NiSi (Pnma), Mo randomly substituted for Ni, 3.1 per 100 lattice sites, or 6% of the Ni sites | GGA-PBEsol (remark: a cell changed shape, which a film might not allow) | typical Mo–Mo nearest-neighbor distance: 4.19 Å | typical separation of Mo from its nearest Ni neighbour: 2.69 Å | typical separation of Mo from its nearest Si neighbour: 2.38 Å | typical Ni–Ni nearest-neighbor distance: 2.64 Å | typical separation of Ni from its nearest Si neighbour: 2.27 Å | typical Si–Si nearest-neighbor distance: 2.62 Å